an adlayer of Al(CH3) on Ru(10-15), 1.35 nm² cell by optB88-vdW//rev-vdW-DF2 (remark: not checked against measurements; at best metastable in rev-vdW-DF2) => mean formation energy per adsorbate (7.4 per nm², against Al(s), CH4(g) and H2(g)) -1.40 eV, mean formation energy per adsorbate (10.3 per nm², against Al(s), CH4(g) and H2(g)) -1.13 eV
CN adsorbed on Mo(111), periodic surface cell of 1.2 square nanometres by optB88-vdW//rev-vdW-DF2 (remark: the surface itself rearranges; a forced packing, past saturation) => mean formation energy per adsorbate (15.8 per nm², against CH4(g), NH3(g) and H2(g)) 1.93 eV, mean formation energy per adsorbate (17.5 per nm², against CH4(g), NH3(g) and H2(g)) 2.20 eV
Si-terminated NiSi2(111) with an adlayer of Ni atoms, periodic surface cell of 1.15 square nanometres by r2SCAN+rVV10//rev-vdW-DF2 (remark: not checked against measurements; the surface itself rearranges) => mean formation energy per adsorbate (13.0 per nm², against Ni(s)) -0.20 eV, mean formation energy per adsorbate (15.6 per nm², against Ni(s)) -0.22 eV, mean formation energy per adsorbate (16.5 per nm², against Ni(s)) -0.17 eV
layer of N adatoms on the (211) surface of Rh, periodic surface cell of 1.07 square nanometres by rev-vdW-DF2 (remark: the surface itself rearranges) => mean formation energy per adsorbate (9.4 per nm², against N2(g)) -0.09 eV, mean formation energy per adsorbate (13.1 per nm², against N2(g)) 0.30 eV, mean formation energy per adsorbate (18.7 per nm², against N2(g)) 0.74 eV
an adlayer of OH on Co/Si-terminated CoSi2(110), 1.21 nm² cell by RPBE//rev-vdW-DF2 (remark: not checked against measurements; the surface itself rearranges) => mean formation energy per adsorbate (9.9 per nm², against H2O(g) and H2(g)) -0.48 eV, mean formation energy per adsorbate (11.5 per nm², against H2O(g) and H2(g)) -0.46 eV
O adatom layer on CoAl(110) terminated by both Al and Co atoms, periodic surface cell of 0.91 square nanometres by optB88-vdW//rev-vdW-DF2 (remark: not checked against measurements; the surface itself rearranges; at best metastable in rev-vdW-DF2; lies above a mixture of thinner and denser layers in rev-vdW-DF2) => mean formation energy per adsorbate (14.3 per nm², against O2(g)) -3.32 eV
adlayer of atomic Si on Si-terminated hexagonal MoSi2(10-11), periodic surface cell of 1.07 square nanometres by r2SCAN+rVV10//rev-vdW-DF2 (remark: not checked against measurements; lies above a mixture of thinner and denser layers in rev-vdW-DF2) => mean formation energy per adsorbate (13.1 per nm², against SiH4(g) and H2(g)) -0.06 eV
layer of Cl adatoms on C54-TiSi2(131) with Si/Ti termination (lattice constants a < b < c), periodic surface cell of 1.11 square nanometres by optB88-vdW//rev-vdW-DF2 (remark: not checked against measurements) => mean formation energy per adsorbate (0.9 per nm², against Cl2(g)) -2.94 eV, mean formation energy per adsorbate (3.6 per nm², against Cl2(g)) -2.71 eV, mean formation energy per adsorbate (5.4 per nm², against Cl2(g)) -2.53 eV, mean formation energy per adsorbate (9.0 per nm², against Cl2(g)) -2.09 eV, mean formation energy per adsorbate (10.0 per nm², against Cl2(g)) -1.97 eV
NH2 on Ni-terminated delta-Ni2Si(100), cell setting b < a < c, periodic surface cell of 1.05 square nanometres by RPBE//rev-vdW-DF2 (remark: not checked against measurements; the surface itself rearranges) => mean formation energy per adsorbate (11.5 per nm², against NH3(g) and H2(g)) 0.42 eV, mean formation energy per adsorbate (14.3 per nm², against NH3(g) and H2(g)) 0.76 eV
adlayer of acac on the Ni/Si-terminated NiSi(111) surface, 1.16 nm² cell, acac: acetylacetonate by rev-vdW-DF2 (remark: not checked against measurements; the surface itself rearranges; a forced packing, past saturation) => mean formation energy per adsorbate (5.2 per nm², against CH4(g), H2O(g) and H2(g)) 5.26 eV
atomic Si adlayer on Co/Si-terminated CoSi(100), periodic surface cell of 1.17 square nanometres by RPBE//rev-vdW-DF2 (remark: not checked against measurements) => mean formation energy per adsorbate (0.9 per nm², against SiH4(g) and H2(g)) -0.05 eV, mean formation energy per adsorbate (2.6 per nm², against SiH4(g) and H2(g)) -0.19 eV, mean formation energy per adsorbate (12.8 per nm², against SiH4(g) and H2(g)) -0.14 eV, mean formation energy per adsorbate (13.7 per nm², against SiH4(g) and H2(g)) -0.12 eV, mean formation energy per adsorbate (15.4 per nm², against SiH4(g) and H2(g)) -0.06 eV
an adlayer of SiH on Si-terminated ZrSi2(021) (axes c < a < b), 0.92 nm² cell by rev-vdW-DF2 (remark: not checked against measurements; lies above a mixture of thinner and denser layers in rev-vdW-DF2) => mean formation energy per adsorbate (4.4 per nm², against SiH4(g) and H2(g)) -0.53 eV
Si-terminated (210) surface of TiSi (indexed with b < c < a) with a layer of adsorbed C atoms, periodic surface cell of 0.97 square nanometres by RPBE//rev-vdW-DF2 (remark: not checked against measurements; the surface itself rearranges) => mean formation energy per adsorbate (4.1 per nm², against CH4(g) and H2(g)) 2.42 eV, mean formation energy per adsorbate (6.2 per nm², against CH4(g) and H2(g)) 2.39 eV, mean formation energy per adsorbate (8.2 per nm², against CH4(g) and H2(g)) 2.41 eV
an adlayer of (CH3)3CN on W(110), 1.78 nm² cell by RPBE//rev-vdW-DF2 (remark: not checked against measurements) => mean formation energy per adsorbate (0.6 per nm², against CH4(g), NH3(g) and H2(g)) 2.43 eV, mean formation energy per adsorbate (1.1 per nm², against CH4(g), NH3(g) and H2(g)) 2.41 eV, mean formation energy per adsorbate (1.7 per nm², against CH4(g), NH3(g) and H2(g)) 2.44 eV, mean formation energy per adsorbate (2.2 per nm², against CH4(g), NH3(g) and H2(g)) 2.45 eV, mean formation energy per adsorbate (2.8 per nm², against CH4(g), NH3(g) and H2(g)) 2.70 eV, mean formation energy per adsorbate (3.4 per nm², against CH4(g), NH3(g) and H2(g)) 3.04 eV
adlayer of ScCp on Sc/Si-terminated ScSi(010) (axes c < a < b), periodic surface cell of 1.16 square nanometres by r2SCAN+rVV10//rev-vdW-DF2 (remark: not checked against measurements; at best metastable in rev-vdW-DF2; may be too high, as it was run without spin) => mean formation energy per adsorbate (5.2 per nm², against Sc(s), CH4(g) and H2(g)) 4.82 eV
CHC* on Si-terminated IrSi(011) (axis setting b < a < c), periodic surface cell of 1.57 square nanometres by RPBE//rev-vdW-DF2 (remark: not checked against measurements; the surface itself rearranges) => mean formation energy per adsorbate (5.1 per nm², against CH4(g) and H2(g)) 4.10 eV, mean formation energy per adsorbate (7.6 per nm², against CH4(g) and H2(g)) 4.22 eV, mean formation energy per adsorbate (12.1 per nm², against CH4(g) and H2(g)) 4.65 eV
C adatom layer on IrAl(110) terminated by both Al and Ir atoms, periodic surface cell of 1.02 square nanometres by optB88-vdW//rev-vdW-DF2 (remark: not checked against measurements) => mean formation energy per adsorbate (1.0 per nm², against CH4(g) and H2(g)) 2.44 eV, mean formation energy per adsorbate (3.9 per nm², against CH4(g) and H2(g)) 2.75 eV, mean formation energy per adsorbate (4.9 per nm², against CH4(g) and H2(g)) 2.87 eV, mean formation energy per adsorbate (5.9 per nm², against CH4(g) and H2(g)) 2.91 eV
C2H5 adsorbed on Ir(111), periodic surface cell of 1.03 square nanometres by RPBE//rev-vdW-DF2 => mean formation energy per adsorbate (6.8 per nm², against CH4(g) and H2(g)) 2.11 eV, mean formation energy per adsorbate (7.8 per nm², against CH4(g) and H2(g)) 2.38 eV, mean formation energy per adsorbate (8.7 per nm², against CH4(g) and H2(g)) 2.72 eV
Br adatom layer on Al3Sc(111) terminated by both Al and Sc atoms, periodic surface cell of 1.16 square nanometres by optB88-vdW//rev-vdW-DF2 (remark: not checked against measurements) => mean formation energy per adsorbate (6.9 per nm², against Br2(g)) -2.17 eV, mean formation energy per adsorbate (7.7 per nm², against Br2(g)) -2.10 eV, mean formation energy per adsorbate (10.3 per nm², against Br2(g)) -1.82 eV
CH2CHCH2* on Si-terminated PtSi(011) (axis setting b < a < c), periodic surface cell of 1.58 square nanometres by optB88-vdW//rev-vdW-DF2 (remark: not checked against measurements; the surface itself rearranges) => mean formation energy per adsorbate (7.6 per nm², against CH4(g) and H2(g)) 2.81 eV
Al-terminated Al3Ti(110) with an adlayer of Ti atoms, periodic surface cell of 1.4 square nanometres by RPBE//rev-vdW-DF2 (remark: not checked against measurements) => mean formation energy per adsorbate (0.7 per nm², against Ti(s)) 0.67 eV